First-principles data

| Crystal | Symmetry | Case | Theory | Remark | Result |
|---|---|---|---|---|---|
| F6InMoZn (11-20) | P312, #149 | 8.2 Å thick film | DFT-PBEsol | - | electron affinity (EA) 3.7 eV |
| CaSb2Zn2 | Amm2, #38 | - | DFT-PBEsol | - | N(E) within ~0.2 eV of EF 0.106 states/eV per atom |
| Al2CoNi2Pt (110) | P4mm, #99 | 4.0 Å thick film | hybrid DFT (HSE06) | doubtful | work function φ 4.7 eV |
| NiAs-type CuSn | - | Ti on the Sn site (TiSn), 1 of 16 replaced | DFT (r2SCAN) | - | lattice parameter along the a axis 4.128 Å; cell parameter along the c axis 4.994 Å; ⟨d⟩ from the doped site to its 6 NNs 2.692 Å; volume change per atom -0.798 % |
| Cl2KTl (110) | Fm-3m, #225 | 8.0 Å thick film | hybrid DFT (HSE06) | - | average distance from each atom to its closest neighbor 3.267 Å; height difference between the highest and lowest nuclei in the film 5.318 Å; minimum distance between any two atoms 3.242 Å |
| Ce2SeF4 | R-3m | Cl substituting for F (6-fold site), 25% Cl | DFT-PBEsol | - | lattice parameter along the a axis 4.387 Å; cell parameter along the c axis 22.24 Å; ⟨d⟩ from the doped site to its 6 NNs 2.623 Å; volume change per atom 12.49 % |
| InRhZnZr | F-43m, #216 | neutral Zn on the In site (ZnIn), simulation box of 32 atoms | DFT (r2SCAN) | - | avg. 1NN radial relaxation around the defect (+ outward, − inward) -0.115 Å; maximum host-atom displacement Δr_max 0.179 Å |
| Hf5ZrC3N3 | Amm2 | - | MACE-MPA-0 (machine-learned potential) | - | Voigt–Reuss–Hill shear modulus 192.2 GPa; Young's modulus (Voigt–Reuss–Hill average) 472.6 GPa; Hill-averaged Poisson ratio 0.230 |
| Co3FePd2 | P-3m1, #164 | - | DFT (r2SCAN) | - | elastic modulus C13 112.3 GPa; elastic modulus C33 354.3 GPa; elastic modulus C44 50.75 GPa; highest spin moment of any atom 2.996 Bohr magnetons; Hill-averaged Poisson ratio 0.355; speed of sound (longitudinal, polycrystalline) 5.233 km s⁻¹ |
| CdPb3SeTe3 | Amm2, #38 | - | hybrid DFT (HSE06) | - | ΔHf -0.5 eV/atom |
| IrNb | P4/mmm, #123 | Lu on the Nb site (LuNb), x_Lu = 6.25% | DFT (r2SCAN) | - | N(E) within ~0.4 eV of EF 0.790 states/eV per atom |
| HfSb2 | P4/nmm | - | optB88-vdW | - | N(E) within ~0.4 eV of EF 0.347 states/eV per atom |